DFT results

Task: estimate the HISS result for Ag substituting for Hf in monoclinic hafnium oxide (net spin 0 μB at charge -1 and 1 μB at charge -2).
Answer: ΔQ (-1/-2) 3.49 amu^½ Å and peak atomic displacement for the -1/-2 charge-state pair 0.27 angstrom

Task: estimate the r2SCAN+rVV10 result for MoCl5 adsorbed on a full inhibitor layer of trichloro(propyl)silane (bound by Si(nPr)Cl3 + H* → SiC3H7Cl2* + HCl; 2.6 per nm²), less one molecule per cell, on a-Si3N4 with 4.3 NH2/nm² and 4.3 NH/nm² (1.16 nm² cell) (remark: not checked against measurements; one patch of a glass that a learned potential made; the slab has a lower form).
Answer: molecular adsorption energy, E(surface + molecule) − E(surface) − E(molecule) -0.76 eV